Calculated properties

InGa3Sb2As2 in No. 38 by PBE+D3(BJ) -> E_f -0.15 eV per atom
Ti2FeCo2Ga in No. 63 by DFT (PBE) -> theoretical density 7.179 g/cm3, nearest-neighbor distance averaged over all atoms 2.464 Å, lattice parameter a 4.896 Å, lattice parameter b 8.285 Å, c 7.737 Å, average distance between Fe and its 12 nearest neighbours 2.613 Å
tetragonal SrHfO3 in I4/mcm, (100) surface, 11.6 Å film by DFT (PBE) -> ionisation energy 5.95 eV
CrB-type calcium monosilicide, (001) surface, 7.8 Å film by PW91 -> workfunction 3.46 eV
Mg2ZnHgSTe3 in No. 25 by DFT (PBEsol) -> average volume per atom 29.3 Å³ per atom
hcp lanthanum in No. 194, (0001) surface, 9.1 Å film by PBE+D3(BJ) -> calculated E_gap 0.00 eV; vs measured: bulk La (phase not stated): band gap 0 eV (a metal, no gap)
Cd4Se3Te in No. 25, Al_Cd (next to 4 Se), 25% Al by r2SCAN+D3(BJ) (remark: doubtful) -> M_tot per cell 0.304 μB, largest atomic spin magnetic moment 0.082 μB
NaAuPb in No. 69, (110) surface, 4.9 Å film by DFT (PBEsol) -> surface energy σ 0.54 J/m²
CdZn5O6 in No. 156, neutral V_O (site 5 of 6), 36-atom cell by DFT (PBE) -> mean outward displacement of first-shell atoms from the defect site -0.166 Å, largest host-atom relaxation distance 0.299 Å
Ga3AlP4 in No. 156, neutral V_P (site 3 of 4), 32-atom cell, from the pure elements by DFT (PBEsol) -> defect formation energy 3.29 eV
AgAl in R-3m, (10-11) surface, 10.2 Å film by PW91 (remark: doubtful) -> N(E) within ~0.2 eV of E_F 0.297 states/eV per atom
HfNbC2 in No. 123, Ti_Hf, 1 in 8 by DFT (PBEsol) -> lattice parameter a 3.187 Å, c 4.504 Å, average distance from the dopant site to its 6 nearest neighbors 2.213 Å, change in cell volume per atom -1.135 %